We ran DFT (PBEsol) on CdZrSb₂ [P3m1, no. 156] and found that its C33 is 87.34 GPa, its C44 is 22.27 GPa and its ν_H is 0.370. When a (1 0 0)-oriented surface of In₂AsSb [Pmn2₁, no. 31] (6.8 Å thick film) is calculated with DFT (PBE), the surface energy is 0.4 J/m2. When a (112̄0)-oriented surface of 2H-LiNbS₂ [P6₃/mmc, no. 194] (8.3 Å thick film) is calculated with DFT (PBEsol), the surface energy is 1.7 J/m2. When a neutral Zr vacancy (next to 2 C and 4 N) in Zr2CN [P4/mmm] (32-atom cell, from the pure elements) is calculated with r2SCAN+SOC (remark: doubtful: it includes the strain energy of another functional's geometry), the E_form is 4.9 eV. When a (111) film of PtNi₃ (approx. thickness 8 Å, Mn instead of the outermost Pt) is calculated with DFT (PBE), the mean NN distance is 2.522 angstrom, the separation of the outermost nuclei along the surface normal is 6.385 angstrom and the nearest-neighbor distance between a substituted site and the rest of the film is 2.586 angstrom. When Sn3Ge3Si2 [Fmm2] is calculated with DFT-LDA, the V/N is 25 Å3/atom. We ran DFT (PBEsol) on the (10-10) surface of ZrTa2C3 [P-3m1] (5.5 Å film) and found that its mean NN distance is 2.040 angstrom, its slab thickness between the outermost nuclei is 4.309 angstrom and its minimum distance between any two atoms is 1.987 angstrom. We ran DFT (PBEsol) on N substituting for O (NO) in a sheet of thallium(I) oxide (1-in-12 replacement) and found that its CBM depth below vacuum is 4.5 eV.